First-principles data

C14H4Se12 [P-1]; HSE06+D3(BJ) (remark: doubtful: it includes the strain energy of another functional's geometry); heat of formation: 0.50 eV atom⁻¹
HfRhP [Pnma, no. 62]; HSE06; mean atomic volume: 14.8 Å3/atom
La2LuSn2 [Immm, no. 71], on the lattice of La2ScSn2; OFR2; DOS within ~0.2 eV of EF: 0.872 states/eV per atom
tetragonal SrWO4, +3% uniaxial strain along [110]; PET-OMat-S (machine-learned potential); E_strained − E_unstrained: 3.026 meV per atom; uniaxial stress σ (positive in tension): 2.079 GPa
Ca7Bi3O2 [I4/mmm, no. 139], +2.4% biaxial strain in the (001) plane; HSEsol; DOS within ~0.4 eV of EF: 0.337 states/eV per atom; average in-plane stress (tensile positive): 1.532 GPa
ZnMn2TiO6 [R3, no. 146], +1.5% biaxial strain in the (0001) plane; revPBE0; maximum atom-resolved spin moment: 4.352 Bohr magnetons
SrEu4Mg [P4/mmm, no. 123], on the lattice of SrCa4Mg; HISS; calculated electronic band gap: 0.00 eV
Pt3Au2Ga2 [R-3m, no. 166]; PET-OMat-S (machine-learned potential); mean atomic volume: 17.0 Å3/atom
BaAgN [C2/c], -1.2% uniaxial strain along [010]; PBEsol; E_strained − E_unstrained: 0.613 meV per atom; uniaxial stress σ (positive in tension): -0.691 GPa
Cu12Ga3Ge [Fmm2], +1% biaxial strain in the (100) plane; r2SCAN; length of lattice vector a: 8.310 Å; length of lattice vector b: 10.46 Å; cell length c: 9.103 Å; density: 8.763 g/cm^3; mean distance to the closest neighbouring atom: 2.561 Å; shortest Ga nearest-neighbour distance: 2.557 Å
Cs2CaMn2Te4 [C2/m, no. 12], +2.4% biaxial strain in the (010) plane, other dimensions held; r2SCAN; net magnetic moment μ: 0.00 μB/atom
Hf2ZrV3N6 [P-62m]; MS-B86bl; mean atomic volume: 10.3 Å3/atom
Ba2AlSbO6 [Fm-3m, no. 225], on the lattice of Sr2AlSbO6; LDA; calculated min. direct gap: 2.156 eV
AlB2-type MnB2, +1.12% shear strain between [1-100] and [0001]; HSE06; DOS within ~0.4 eV of EF: 0.070 states/eV per atom
BaSc2Te4O12 [P-1, no. 2], -3.6% uniaxial strain along [100]; sX-LDA; calculated min. direct gap: 4.601 eV; median energy of optical transitions: 8.496 eV
TaMnNiRh [I-4m2], +0.75% uniaxial strain along [001]; r2SCAN; DOS within ~0.4 eV of EF: 0.715 states/eV per atom; maximum atom-resolved spin moment: 3.220 Bohr magnetons
Ba2SrAl2As4 [C2/m, no. 12]; N12; mean atomic volume: 27.2 Å3/atom
ZrCuGe2 [P4/nmm, no. 129]; PBEsol; heat of formation: -0.57 eV atom⁻¹
CsIrS2 [P63/mmc, no. 194]; LDA; calculated min. direct gap: 1.274 eV
InGa3Al3As7 [R3m, no. 160]; r2SCAN; Debye characteristic temperature from elastic data: 348.6 K
CBrN [P4/nmm, no. 129], at 1 GPa; r2SCAN+D3(BJ); mean atomic volume: 20.5 Å3/atom
Sc2RuNi [P4/mmm, no. 123]; PET-OMat-S (machine-learned potential); Hill-averaged shear modulus GH: 51.87 GPa; Young's modulus E in the Hill approximation: 135.7 GPa; elastic stiffness constant C11: 210.7 GPa; elastic stiffness constant C12: 74.01 GPa; elastic stiffness constant C13: 75.15 GPa; elastic stiffness constant C33: 193.5 GPa
PdNiF6 [R-3], spins 90° spiral; HSE06; calculated electronic band gap: 2.86 eV
MgZn3SeSTe2 [Cm, no. 8]; GLLB-SC; calculated electronic band gap: 2.22 eV
ZrMn6GaSi5 [P-6m2, no. 187]; optPBE-vdW; net magnetic moment μ: 0.77 μB/atom
MnMoO4 [C2/c, no. 15]; rVV10 (remark: not the ground state); heat of formation: -1.96 eV atom⁻¹ [lab value: MnMoO4 (C2/m): formation enthalpy = -284.8 kcal/mol, or -2.058 eV/atom (298 K, solution calorimetry)]
Ba2Ag2Te2Se [C2/m]; vdW-DF-cx; mean atomic volume: 32.3 Å3/atom
Fe4Pd3Ni [I4/mmm]; vdW-DF-cx; net magnetic moment μ: 1.63 μB/atom
V4W [R-3m, no. 166], at 1.5 GPa; r2SCAN; length of lattice vector a: 4.269 Å; cell length c: 13.05 Å; density: 9.374 g/cm^3; mean distance to the closest neighbouring atom: 2.584 Å; shortest V nearest-neighbour distance: 2.581 Å; maximum first-shell bond length around vanadium: 3.034 Å
GaBiTe2 [R-3m]; LDA; Hill-averaged shear modulus GH: 32.54 GPa; Young's modulus E in the Hill approximation: 78.78 GPa; elastic stiffness constant C11: 86.23 GPa; elastic stiffness constant C12: 16.08 GPa; elastic stiffness constant C13: 33.44 GPa; elastic stiffness constant C33: 69.76 GPa
K2CeAg2S4 [C2/m, no. 12]; HSE06; calculated min. direct gap: 1.686 eV
BaSbH [P1, no. 1], +3% biaxial strain in the (010) plane; PBEsol (remark: doubtful: the gap is so narrow that the bands may be inverted); hole effective mass (harmonic mean over directions): 0.581 m0